| compound | symmetry | method | remark | result |
|---|---|---|---|---|
| ScRh3P2 | C2/m | r2SCAN | - | unscreened free-electron (Drude) plasma energy 2.21 eV; smallest principal value of unscreened ħω_p 1.12 eV; first (lowest) plasmon energy 20.60 eV; percentage of solar radiation absorbed by an opaque slab 47 %; visible light transmittance of a 10 nm film 22 %; hyperbolic spectral bandwidth Δ(ħω) 0.00 eV |
| Cr3Nb(PO4)6 | R3 | r²SCAN+U | - | theoretical direct band gap 0.05 eV |
| PdIn | P213, no. 198 | r2SCAN | metallic, and in good metals electrons carry most of the heat | Wiedemann–Franz estimate of κe at room temperature 60 W/(m K); bulk-to-shear modulus ratio 3.42; longitudinal sound velocity vL 4.10 km s⁻¹; shear-wave speed cs 1.88 km s⁻¹; Debye-averaged speed of sound 2.12 km s⁻¹; θ_Debye 241 K; minimum phonon thermal conductivity 0.64 W/(m K) |
| MgZr | Pmmn, no. 59 | r2SCAN | - | N_4d(EF) of Zr in states/(eV·Zr atom) 0.99 |
| Ni2SnTe | P-6m2, no. 187 | r2SCAN | - | interband ε2 at 3 eV 16; interband ε2 at 5 eV 10 |
| Ti2V4Fe3C3 | C2/c, no. 15 | r2SCAN | - | average Bader volume of Ti 10.1 Å3; average Bader volume of V 9.4 Å3; average Bader volume of Fe 16.2 Å3; average Bader volume of C 10.9 Å3 |
| PtGa | P63/mmc, no. 194 | r2SCAN | - | average net Bader charge per Pt atom -0.82 e; average net Bader charge per Ga atom 0.82 e |
| Ti5Ge2Bi | I4/mcm, no. 140 | r2SCAN | - | ε1 at 633 nm 4.7; ε2 at 633 nm 18 |
| PdAuZn6 | C2/m, no. 12 | r2SCAN | - | per-atom electron population of the occupied Pd(4d) states 9.6; occupied Pd 4d band center relative to the Fermi level -3.22 eV; per-atom electron population of the occupied Au(5d) states 9.8; occupied Au 5d band center relative to the Fermi level -5.29 eV; per-atom electron population of the occupied Zn(3d) states 10; occupied Zn 3d band center relative to the Fermi level -7.76 eV |
| RaPdO3 | P63/mmc, no. 194 | r2SCAN | - | theoretical min. direct gap (incl. SOC) 1.93 eV |
| ZrNbNiSi2 | C2/m, no. 12 | r2SCAN | - | modulus of rigidity 106 GPa; Young's modulus 267 GPa; Poisson ratio (ν) 0.26; density 6.60 g/cm³; bulk modulus 186 GPa; universal anisotropic index 0.18 |
| SrRh2Zn2B | P4/mmm, no. 123 | r2SCAN | - | colour parameter L* 71; CIELAB red-green coordinate a* 3; colour coordinate b* -1; colour coordinate C* (CIELAB) 3 |